First-principles data

With HSE06, we obtain for O_i point defect near the interface of a-HfO2 on a-In3GaZn2O8 (4.3 Å into the amorphous In3GaZn2O8 from interface 2, bonded to 2 In + 2 Zn at charge +2, bonded to 3 In + 1 Zn at charge -2) (remark: one site in one model; a metastable level; the glass itself may hold the carrier; the defect moves or rebonds away from this site; this method missed its lab check) a transition level above valence band of amorphous In3GaZn2O8 (+1/0) of 1.36 eV, a transition level below conduction band of amorphous In3GaZn2O8 (+1/0) of 0.90 eV, a transition level above valence band of amorphous HfO2 (+1/0) of 1.50 eV and a transition level below conduction band of amorphous HfO2 (+1/0) of 4.06 eV.